Crystal	Space group	Case	Theory	Remark	Result
orthorhombic Mo1 N1 Na5 O4	Cmcm	point defect C_N, 1 out of 4	LDA	-	calculated widest gap near the Fermi level 1.709 eV; calculated gap between filled and empty levels 0.000 eV
cubic BaFeO3	-	point defect K_Ba, 1 out of 8	BEEF-vdW	doubtful: it includes the strain energy of another functional's geometry	substitution energy 4.2 eV